Calculated properties

RPBE gives P substituting for Al at the Σ5 (210)[001] symmetric tilt grain boundary in CsCl-type RuAl (0.84 solute atoms per nm²) (remark: not checked against measurements) a segregation energy relative to the equivalent site in bulk RuAl (negative if bound), most stable site of -0.80 eV.